First-principles data

| Compound | System | Method | Remark | ¹⁷O quadrupolar coupling constant C_Q [MHz] |
|---|---|---|---|---|
| amorphous InGaZnO4 of low density (5.24 g/cm³) | O atom (bonded to 1 In, 2 Ga and 1 Zn; to 2 Ga and 1 Zn without the defect; 2.99 Å from the defect) at an O vacancy (charge 0; the missing O was bonded to 2 In and 1 Zn; nearest metals In at 1.6 Å, In at 1.7 Å, Zn at 2.2 Å, Ga at 3.2 Å and Zn at 3.3 Å) | HSE06 on r2SCAN geometries | such values missed their lab check; a learned potential made the glass | 3.30 |